- SnGeO4 (P2_1/c): r2SCAN calculated E_gap 1.85 eV
- Mg2Pb2SSe3 (P3m1): LDA formation energy from the elements -0.77 eV atom⁻¹